formula  symmetry  theory  energy of formation [eV per atom]
orthorhombic WRu  Pmma  HSE06  0.10